Simulation summary

Compound	Space group	Theory	Volume [A^3/atom]
HfO6PbSr2	P2_1/c	SevenNet-0+D3(BJ) (machine-learned potential)	14.3
SnGe	Pmma	DFT-PBEsol	28.6
CsRbLi2Cd2Te4	C222	DFT-HSE06	33.8
AlC3MoNb2	Cm	DFT-r2SCAN	11.7